Computed values

trigonal Ba₃Ga₂Ge₄O₁₄ in P321 | r2SCAN meta-GGA | highest polar LO phonon frequency 830 cm-1
tetragonal potassium tetrabromopalladate(II) in P4/mmm | r²SCAN and r²SCAN+rVV10 | highest polar LO phonon frequency 255 cm-1
trigonal HgGeSe in P3m1 | r²SCAN and r²SCAN+rVV10 | highest polar LO phonon frequency 276 cm-1
Sn2SeS in P21/m | r²SCAN and r²SCAN+rVV10 | highest polar LO phonon frequency 270 cm-1
orthorhombic calcium silver bismuth sulfide Ca₂AgBiS₄ in Fmm2 | r2SCAN meta-GGA | highest polar LO phonon frequency 302 cm-1
SrAl2Te4 in P4/nbm | r²SCAN and r²SCAN+rVV10 | highest polar LO phonon frequency 370 cm-1
tetragonal La₂CoO₄ in I4/mmm | r²SCAN+U and HSE06 | highest polar LO phonon frequency 713 cm-1
VO(PO4) in P4/n | r²SCAN and r²SCAN+rVV10 | highest polar LO phonon frequency 1174 cm-1
monoclinic bismuth zinc fluoride Bi₂ZnF₈ in C2/m | r2SCAN meta-GGA | highest polar LO phonon frequency 576 cm-1
orthorhombic calcium ruthenium oxide Ca₂Ru₂O₇ in Ima2 | r²SCAN and HSE06 | highest polar LO phonon frequency 820 cm-1
rhombohedral CaV(CO₃)₂ in R-3 | r²SCAN+U and HSE06 | highest polar LO phonon frequency 1571 cm-1
orthorhombic rubidium trisulfide in Cmc2₁ | r²SCAN and r²SCAN+rVV10 | highest polar LO phonon frequency 466 cm-1
orthorhombic gallium fluoride in Cmcm | r2SCAN meta-GGA | highest polar LO phonon frequency 661 cm-1
tetragonal strontium nickel rhodium oxide Sr₂NiRhO₆ in I4/m | r²SCAN+U and PBEsol+U | highest polar LO phonon frequency 656 cm-1
Al8SbAs7 in F-43m | r2SCAN meta-GGA | highest polar LO phonon frequency 389 cm-1
Ti2Se9 in P-1 | r²SCAN and r²SCAN+rVV10 | highest polar LO phonon frequency 339 cm-1